{"formula": "ordered In0.25Ga0.75As0.75Sb0.25", "sg": "R3m", "xc": "DFT-PBEsol", "V/N [Å3/atom]": 26}
{"formula": "Sc2Rh4ZnGe", "sg": "R-3m", "xc": "DFT-HSE06", "V/N [Å3/atom]": 15}